Simulation summary

Crystal, Space group, Case, Functional, Remark, Result
gas-phase reaction Ru(dmpd)2 + Si(NH2)4 → Ru(NHSi(NH2)3)(dmpd) + Hdmpd, -, "second reactant: a molecular model of an amino group; surface modeled: silicon nitride; Hdmpd: 2,4-dimethyl-1,3-pentadiene, dmpd: 2,4-dimethylpentadienyl", ωB97M-V//ωB97X-D3(BJ), "not checked against measurements; the new group bends back onto the metal, which a surface may not allow", "enthalpy change of the reaction at 298 K 90.3 kJ/mol; reaction Gibbs free energy (T = 100 °C, p = 1 bar) 66.4 kJ/mol; reaction Gibbs free energy (T = 200 °C, p = 1 bar) 61.5 kJ/mol; reaction Gibbs free energy (T = 300 °C, p = 1 bar) 56.8 kJ/mol; reaction Gibbs free energy (T = 400 °C, p = 1 bar) 52.5 kJ/mol"
Nb4CoP, #124, r2SCAN-optimized geometry, GGA-PBEsol, -, Sharvin conductance per unit area through the (001) plane 0.466 ×10¹⁵ S/m²; Sharvin conductance per unit area through the (100) plane 0.410 ×10¹⁵ S/m²; Sharvin conductance per unit area through the (110) plane 0.415 ×10¹⁵ S/m²; Sharvin conductance per unit area through the (101) plane 0.464 ×10¹⁵ S/m²; Sharvin conductance per unit area through the (111) plane 0.457 ×10¹⁵ S/m²
gas-phase reaction AlEt3(OMe2) → AlEt3 + Me2O, -, -, a collision-limit estimate on ωB97M(2)//PBE0-D3(BJ), not checked against measurements, log10 of the upper limit to the high-pressure-limit rate constant (s⁻¹) at 200 °C 8.9; log10 of the upper limit to the high-pressure-limit rate constant (s⁻¹) at 300 °C 10.4; log10 of the upper limit to the high-pressure-limit rate constant (s⁻¹) at 400 °C 11.5
bare Mo(110) slab, -, "reaction [C4H9O3P]H* + HfCl4 → [C4H9O3P]HfCl3* + HCl at a full inhibitor layer of butylphosphonic acid (bound by BuPO3H2 → PC4H10O3* + ½ H2; 5.9 per nm²), less one molecule per cell,, A = 1.54 nm² per cell", rev-vdW-DF2//r2SCAN+rVV10, not checked against measurements; the reference layer relaxed to a lower form, overall energy change of reaction from isolated reactants to isolated products 1.87 eV
gas-phase reaction cyclo[C(CH2CH3)CH2CH2CH2CH2CH] → cyclo[C(CH2)CH2CH2CH2CH2CH] + CH3, -, -, RPBE//PBE0-D3(BJ), -, reaction enthalpy Δ_rH at T = 298 K 268.4 kJ/mol
CCHCHCHCO adsorbed on the Rh (211) facet, -, -, rev-vdW-DF2, -, total net Bader charge summed over the adsorbate atoms -0.80 e; ΔΦ_ads at an area of 1.07 nm² per adsorbate -0.39 eV; largest harmonic frequency of the adsorbed species 3054 cm-1
amorphous InGaZnO4, -, "O atom (bonded to 2 In, 1 Ga and 1 Zn; 3.02 Å from the defect) at an O vacancy (charge 0; the missing O was bonded to 1 In, 1 Ga and 1 Zn; nearest metals Zn at 1.6 Å, Ga at 1.9 Å, In at 1.9 Å, Ga at 2.6 Å and Ga at 3.0 Å)", r²SCAN, such values missed their lab check; a learned potential made the glass, C_Q (e²qQ/h) of ¹⁷O -2.17 MHz; EFG asymmetry parameter η 0.25
gaseous InHMe2, -, name: hydridodimethylindium, binary-encounter-Bethe (BEB) theory on Hartree-Fock orbitals with an ωB97M-V threshold, not checked against measurements, total electron impact ionisation cross-section at 10 eV 0.0997 Å²; total electron impact ionisation cross-section at 12 eV 0.680 Å²; total electron impact ionisation cross-section at 15 eV 1.68 Å²; total electron impact ionisation cross-section at 20 eV 4.19 Å²; total electron impact ionisation cross-section at 30 eV 7.40 Å²; total electron impact ionisation cross-section at 50 eV 10.1 Å²
amorphous Ga-Zn-O with Ga:Zn = 1:1, -, "O atom (bonded to 1 Ga and 2 Zn; 3.48 Å from the defect) at an O vacancy holding one H (charge -1; as H on metal; the missing O was bonded to 2 Ga and 2 Zn; nearest metals Ga at 1.3 Å, Zn at 1.8 Å, Zn at 2.1 Å, Zn at 3.2 Å and Zn at 3.4 Å)", r²SCAN, "not checked against measurements; a learned potential made the glass; metals trap two of the electrons, and in HSE06 such forms are almost never as stable as charge +1; without the cell's charged background, about 0.2 eV higher per unit of positive charge; with the core hole its sign may differ", "ΔE_B(O 1s, initial state) with respect to the pristine-film O average -0.68 eV; defect-induced initial-state shift in the O 1s binding energy of the same atom -0.17 eV"
amorphous phase of In-Ga-Zn-O with 1:1:4 cation stoichiometry, -, "Zn atom (bonded to 4 O; 3.69 Å from the defect) at an O vacancy holding one H (charge -1; as H on metal; the missing O was bonded to 4 Zn; nearest metals Zn at 1.1 Å, Zn at 1.6 Å, Zn at 2.2 Å, Zn at 3.2 Å and Zn at 3.3 Å)", r²SCAN, "such values missed their lab check; a learned potential made the glass; metals trap two of the electrons, and in HSE06 such forms are almost never as stable as charge +1; includes a lasting rearrangement of the glass", electric quadrupole interaction constant C_Q(⁶⁷Zn) -22.9 MHz; EFG asymmetry parameter η 0.31
Ge–Ge scission by HF in aqueous media (germanium modeled as the Ge(GeH3)(OH)2–GeH3 cluster), -, "extra explicit waters: 3, etchant: 1 M, mechanism: associative", r2SCAN-D4/SMD//B3LYP-D4, this method missed its lab check; the change with temperature is unreliable; ωB97M-V's barriers for Ge and SiGe are far above those from measured etch rates, per-bond log10 TST rate (rate in s⁻¹) for 1 M etchant at T = 80 °C -6.6
solid Ta(C5Me5)(C7H7) (C7H7 has SMILES C1=CC=C[CH-]C=C1), -, "molecular crystal, space group Pnma, 4 formula units per primitive cell, an ordered model of a disordered crystal", r2SCAN-D4//rev-vdW-DF2, the same calculation in rev-vdW-DF2 missed its lab check on differences between like compounds, sublimation energy excluding zero-point and thermal contributions 100.5 kJ/mol; estimated sublimation enthalpy ΔH_sub at 298 K (static ΔE_sub − 2RT) 95.6 kJ/mol; van der Waals (D4) contribution to the static-lattice sublimation energy 64.5 kJ/mol